Simulation summary

| crystal | system | functional | remark | result |
|---|---|---|---|---|
| H-passivated Si(100)-2×1 surface made up of H–Si–Si–H dimers | band of the C-C stretch of CH bonded to two C (mixed with the bend of CH bonded to two C; the 3rd highest in wavenumber of 3 such; one mode per cell) at the reacting site after the step Si-H* + CoCp2 → Si-C5H5* + CoH(C5H5), 1.2 nm² cell | DFT-PBEsol | not checked against measurements; the product may have lower forms; rough, from few k-points | infrared intensity per cell, sum of the two in-plane polarizations 13 km/mol |
| (0001) face of beta-Si3N4 carrying 6.0 NH2 sites and 6.0 NH sites per nm² | band of the wag of NH2 bonded to Hf and Si (mixed with the twist of NH2 bonded to Hf and Si; antisymmetric Si-N stretch of N bonded to Hf and two Si; the 2nd highest in wavenumber of 4 such; one mode per cell) at the reacting site after the step N-H* + HfI4 → N-HfI3* + HI, 1.5 nm² cell | rev-vdW-DF2 | not checked against measurements; the product may have lower forms | I_IR per cell (E ⊥ surface) 4.6 km/mol |
| amorphous InGaZnO4 slab bearing 6.9 OH per square nanometer of surface | band of the torsion of CH3 bonded to C (2 modes per cell) at the reacting site before the step O-H* + O-SiH2(NHtBu)* → (O)2SiH2* + tBuNH2 (earlier: SiH2(NHtBu)2 binds at O-H and loses NHtBu as tBuNH2), 1.2 nm² cell | r²SCAN+rVV10 | not checked against measurements; one small patch, and a learned potential made the glass | I_IR per cell (E ⊥ surface) 0.0 km/mol |
| Mo(110) (clean) | band of the rock of CH3 bonded to three Mo (mixed with the symmetric Mo-C stretch of CH3 bonded to three Mo; the lower in wavenumber of 2 such; one mode per cell) at the reacting site before the step Me* → CH2* + H* (earlier: Me is adsorbed alone), 1.1 nm² cell | DFT-PBEsol | not checked against measurements | I_IR per cell (E ⊥ surface) 0.0 km/mol |
| Ir(111) covered by a quarter monolayer of fcc-hollow O in a (2×2) structure | band of the bend of IrH bonded to 9 Ir (the higher in wavenumber of 2 such; one mode per cell) at the reacting site after the step Pt(MeCp)Me3 → C9H15Pt* + H* (Pt(MeCp)Me3 dissociates at a C-H bond of the ring's methyl), 1.0 nm² cell | DFT-PBEsol | not checked against measurements; the product may have lower forms | I_IR per cell (E ⊥ surface) 0.1 km/mol |
| hydroxylated monoclinic HfO2(001) (bridging OH density 7.6 nm⁻²) | band of the Mo-O stretch of O bonded to Mo (one mode per cell) at the reacting site after the step O-H* + O-MoO2Cl* → (O)2MoO2* + HCl (earlier: MoO2Cl2 binds at O-H and loses Cl as HCl), 1.1 nm² cell | rev-vdW-DF2 | not checked against measurements; the product may have lower forms | I_IR per cell (E ⊥ surface) 100 km/mol |
| Ru(0001) (clean) | band of the rock of CH3 bonded to N (mixed with the N-C stretch of CH2 bonded to N and Ru; the higher in wavenumber of 2 such; one mode per cell) at the reacting site after the step NMe2* → MeN=CH2* + H* (earlier: NMe2 is adsorbed alone), 1.0 nm² cell | rev-vdW-DF2 | not checked against measurements; the product may have lower forms | I_IR per cell (E ⊥ surface) 0.0 km/mol |
| cubic (zinc-blende) ZnS(110) with H2S adsorbed two-thirds molecularly and one-third dissociatively as SH and H, at one molecule per surface Zn site | band of the bend of SH bonded to Hf and Zn (the 4th highest in wavenumber of 4 such; one mode per cell) at the reacting site after the step S-H* + HfCl4 → S-HfCl3* + HCl, 1.2 nm² cell | DFT-PBEsol | not checked against measurements; the product may have lower forms; less sure, as it couples to atoms that were held; rough, from few k-points | infrared intensity per cell, sum of the two in-plane polarizations 9.6 km/mol |
| α-cristobalite SiO2(101) with 4.9 single silanols per nm² | band of the Si-O stretch of O bonded to Hf and Si (mixed with the Hf-O stretch of O bonded to Hf and Si; one mode per cell) at the reacting site before the step Hf-O-H* + SiMe3(NMe2) → Hf-O-SiMe3* + HNMe2 (earlier: HfCl4 binds at O-H and loses Cl as HCl, then H2O replaces the grafted group's Cl with OH, releasing HCl (three times)), 1.6 nm² cell | r²SCAN+rVV10 | not checked against measurements | I_IR per cell (E ⊥ surface) 370 km/mol |
| Ge(110) with adsorbed H covering the rest of the surface | band of the rock of SiH3 bonded to Ge (2 modes per cell) at the reacting site before the step SiH3* → SiH* + H2(g) (at two bonded surface atoms (Ge-SiH3 and Ge-H)), 1.4 nm² cell | r²SCAN+rVV10 | not checked against measurements | I_IR per cell (E ⊥ surface) 1.7 km/mol |
| hydroxylated α-Al2O3(0001) with a bridging OH density of 15.3 nm⁻² | band of the bend of OH bonded to two Al (the highest in wavenumber of 3 such; 2 modes per cell) at the reacting site after the step O-H* + (O)2HfCl2* → (O)3HfCl* + HCl (earlier: HfCl4 binds at O-H and loses Cl as HCl, then the grafted group loses Cl as HCl to another O-H), 1.4 nm² cell | DFT-PBEsol | not checked against measurements; the product may have lower forms | I_IR per cell (E ⊥ surface) 5.7 km/mol |
| AlN(10-10) with NH2 and H coadsorbed one per site on all first-layer Al and N atoms respectively | band of the bend of NH bonded to three Al (4 modes per cell) at the reacting site before the step N-H* + HfCl4 → N-HfCl3* + HCl, 0.9 nm² cell | rev-vdW-DF2 | not checked against measurements | I_IR per cell (E ⊥ surface) 1.2 km/mol |
| H-terminated 4H-SiC(0001) (one H per surface Si atom) | band of the rock of CH3 bonded to Si (mixed with the antisymmetric Si-C stretch of CH3 bonded to Si; the 2nd highest in wavenumber of 3 such; 2 modes per cell) at the reacting site after the step Si-H* + SiMe3(NMe2) → Si-SiMe3* + HNMe2, 1.0 nm² cell | rev-vdW-DF2 | not checked against measurements; the product may have lower forms | I_IR per cell (E ⊥ surface) 0.0 km/mol |
| hydroxylated monoclinic ZrO2(-111) (bridging OH density 4.5 nm⁻²) | band of the Hf-O stretch of O bonded to Hf and Zr (one mode per cell) at the reacting site before the step O-H* + O-HfCl3* → (O)2HfCl2* + HCl (earlier: HfCl4 binds at O-H and loses Cl as HCl), 1.3 nm² cell | DFT-PBEsol | not checked against measurements; rough, from few k-points | infrared intensity per cell, sum of the two in-plane polarizations 570 km/mol |